Computed values

[rev-vdW-DF2//r²SCAN+rVV10] H-terminated Ge(001)-(2×1) except at the reaction site, reaction Ga(C2H5)2* → GaH(C2H5)* + C2H4(g) (β-hydride elimination; the group's β H atom goes to the Ga atom that bore the alkyl) at the two atoms of one dimer (Ge-Ga(C2H5)2 and Ge-H), surface cell area 2.56 nm² (remark: not checked against measurements): activation barrier = 1.31 eV, reverse barrier (from the adsorbed products) = 0.47 eV, overall barrier (largest rise from any state to a later one, desorption included) = 1.36 eV
[harmonic transition-state theory on r²SCAN+rVV10//rev-vdW-DF2] hydrogen loss from adsorbed CH3CH2CH2CH (CH3CH2CH2CH* → CH3CH2CH2C* + H*) on the Mo/Si-terminated (110) slab of tetragonal MoSi2 (remark: the same calculation in rev-vdW-DF2 missed its lab check on barriers): log10 of the forward rate constant in s⁻¹ (200 °C) = 11.0, log10 of the forward rate constant in s⁻¹ (300 °C) = 11.4, log10 of the forward rate constant in s⁻¹ (400 °C) = 11.7, log10 of the backward rate constant in s⁻¹ (300 °C, per site at unit coverages) = 5.8
[r2SCAN meta-GGA] in-plane Ag diffusion at the Ir(111)/TiN(111) coincidence interface (Ti-terminated TiN), surface cell ratio 16:13, misorientation 13.9°, ε1 = 0.8% and ε2 = 0.8% in TiN (remark: this method missed its lab check; an idealized interface; metastable, as the host can rebuild around the defect): activation energy including any defect formation (along [-101]) = 3.66 eV, activation energy including any defect formation (along [1-21]) = 3.66 eV, activation energy in the easiest direction minus the bulk's = -0.38 eV, activation energy in the easiest direction minus the bulk's, plus the segregation energy = -0.80 eV
[r²SCAN+rVV10] hydroxylated hexagonal La2O3(0001) surface with 10.0 OH/nm², band of the Hf-O stretch of OH bonded to Hf and La (one mode per cell) at the reacting site after the step O-H* + O-HfCl3* → (O)2HfCl2* + HCl (earlier: HfCl4 binds at O-H and loses Cl as HCl), 1.2 nm² supercell (remark: one of several forms of this termination; the product may have lower forms): mean length of the stretching bonds = 2.079 Å, Cartesian force constant between the bond's two atoms (along the bond) = 9.2 eV/Å², share of the named motion in the band = 42 %
[transition-state theory on r²SCAN+rVV10] Ga2O3 with an amorphous structure, one triplet O2 molecule, at one cell's bottleneck, in a ring of 5 Ga and 5 O atoms, centred 1.44 Å from the nearest atom of the undisturbed glass, closest contact O to Ga 2.17 Å (remark: not checked against measurements; a learned potential made the glass; bonds of the glass change; the search can miss sites where the gas takes an electron or reacts; the gas is partly an ion, which semilocal DFT favours; uncertain by an order of magnitude or more; a real film may be far more permeable): log10 of the permeability in mol/(m s Pa) (that cell's, dilute gas, 25 °C) = -68.0, log10 of the permeability in mol/(m s Pa) (that cell's, dilute gas, 200 °C) = -48.8, log10 of the permeability in mol/(m s Pa) (that cell's, dilute gas, 400 °C) = -39.0
[r2SCAN meta-GGA] o-HfO2 (Pca2₁, polar) with 3.12% of O sites vacant and uncompensated, biaxially strained (+2%) (001) film, Hf32O62 cell, single-domain reversal with the polar and non-polar spacer layers swapping roles (remark: the same calculation in r2SCAN+rVV10 missed its lab check; real films switch at far lower fields): intrinsic coercive field from the path's steepest slope (forward) = 30.7 MV/cm, intrinsic coercive field from the path's steepest slope (backward) = 33.4 MV/cm
[r²SCAN on r²SCAN+rVV10 geometries] bare TiN(100), Br atom (in Br3Si; bonded to Si, and to Ti of the surface; one of 2 alike) of reacted SiBr4 (split into Br3Si (on Ti) and Br (on Ti)), coverage 0.86 per nm² (remark: other products may be lower): Bader charge of Br (ground state) = -0.65 e, Bader charge of Br (with the core hole, counting its charge) = -0.02 e, adsorbate's gain of Bader electrons with the core hole (which overstates the charge transfer) = 0.50
[B3LYP-D4/C-PCM] 1st intermediate of aq. Si-O cleavage by H3PO4 (Si(OH)3-OSiH3, cluster model for SiO2), 6 further explicit waters, etchant at 1 mol/L, associative path; at this point: adduct: Si-O distance (bond to the leaving group) = 1.739 Å
[HSE06 hybrid DFT] N on O's site with added H near the interface of amorphous Al2O3 on β-Ga2O3(-201), 3.3 Å deep, β-Ga2O3 side of interface 1 (remark: one site in one model; a metastable level; the passivant doesn't stay bonded at the defect; its depth differs with its charge; this method missed its lab check): transition level above valence band of β-Ga2O3 (+4/+3) = 1.10 eV
[r2SCAN meta-GGA] Mo3Al (space group Pm-3n), Na migration by the vacancy mechanism, on Mo's site, paired with a vacancy of Mo: Bader charge of Na (in the lowest state) = 0.74 e, magnetic moment of Na (in the lowest state) = 0 μB, relaxation volume (in the lowest state) = 1.0 Å³, shortest Na-Al distance (in the lowest state) = 2.66 Å, shortest Na-Mo distance (in the lowest state) = 2.96 Å
[RPBE on rescaled PBEsol geometries] Co (301) (space group Fm-3m), vicinal to (100), no surface reconstruction (remark: not checked against measurements): work function = 4.12 eV [measured: Co (fcc, Fm-3m): work function 5 eV]
[B2GP-PLYP-D3(BJ)//ωB97X-D3(BJ)] gas-phase dissociation Sc(SMe)3 → Sc(SMe)2 + SMe (remark: not checked against measurements): bond dissociation energy at 0 K = 3.92 eV
[PBEsol on HSE06 geometries] zinc-blende GaAs (space group F-43m), O on As's site next to Si on Ga's site, charge -1, spin 1/2, about Cs symmetry, nucleus: As with 4 Ga at 2.44 to 2.68 Å, 2.68 Å from the atom with the most spin, mean of 2 alike (remark: this charge is never the stable one; not a gapped ground state in this method; the isotropic part lacks core polarization; in a test radical the isotropic part was over 25% off the all-electron value): isotropic ⁷⁵As hyperfine coupling a = 199 MHz, axial ⁷⁵As hyperfine coupling b (A∥ = a + 2b) = 8.55 MHz
[PBE0-D3(BJ)//ωB97X-D3(BJ)] the reactant complex of the gas-phase ligand exchange Zr(N(CH3)2)4 + Zn(C2H5)2 → Zr(N(CH3)2)3(C2H5) + Zn(N(CH3)2)(C2H5), singlet (remark: not checked against measurements): enthalpy at 298 K relative to the separated reactants = -38.0 kJ/mol
[HSE06 hybrid DFT] diamond cubic Si (space group Fd-3m), Au on Si's site next to interstitial H, in its lowest form at each charge: change in formation energy at a hydrostatic volume change of -1.5% (charge +1, Fermi level at the valence band top) = 61 meV, change in formation energy at a hydrostatic volume change of +1.5% (charge +1, Fermi level at the valence band top) = -62 meV, change in formation energy at -2% biaxial strain in the (001) plane in the most favourable orientation (charge +1, Fermi level at the valence band top) = 10 meV, change in formation energy at +2% biaxial strain in the (001) plane in the most favourable orientation (charge +1, Fermi level at the valence band top) = -202 meV, change in formation energy at -1% strain under uniaxial stress along [110] in the most favourable orientation (charge +1, Fermi level at the valence band top) = 28 meV, change in formation energy at +1% strain under uniaxial stress along [110] in the most favourable orientation (charge +1, Fermi level at the valence band top) = -84 meV
[GGA-PBEsol] a-HfO2 (6.7 OH/nm²), band of the symmetric Hf-O stretch of OH bonded to two Hf (mixed with the Hf-O stretch of OH bonded to Hf; one mode per cell), 1.2 nm² supercell (remark: one small patch, and a learned potential made the glass): mean length of the stretching bonds = 2.111 Å